Calculated properties

When Sc3Cu2AgSe6 (P-31m) is calculated with GGA-PBEsol (remark: doubtful: the cell and its end members may not have kept one structure), the energy of mixing from ScCuSe2 and ScAgSe2 in the P-3m1 structure is 16.79 meV/atom.